Computed values

crystal & functional & remark & result \\
\hline
a-Al$_{0.32}$Ge$_{0.07}$Te$_{0.61}$O$_{1.84}$ & r2SCAN+rVV10 & a learned potential made the glass & electronic dielectric constant 3.73; static dielectric constant 14.7 \\
amorphous Ge33Si19Se48 & r2SCAN+D3 & a learned potential made the glass & formation energy -0.150 eV/atom \\
amorphous Si78La22 oxynitride with 35% N & r2SCAN+rVV10 & a learned potential made the glass & electronic dielectric constant 3.29; static dielectric constant 10.2 \\
a-B$_{24}$Co$_{58}$Si$_{18}$ & r2SCAN meta-GGA & a learned potential made the glass; this method failed its lab check & vibrational thermal conductivity at 300 K 0.87 W/(m K) \\